Computed values

crystal	symmetry	method	average Ni 2p3/2 core-electron binding energy (CEBE) in the core-hole approach [eV]	ΔEB of Ni 2p3/2 (max − min over sites) [eV]
LaNiSb	P63/mmc	r2SCAN, with a core hole	852.12	0.00